Task: estimate the r2SCAN+U result for orthorhombic CoO6PbSe2 (Pna21).
Answer: Curie Weiss temperature -19 K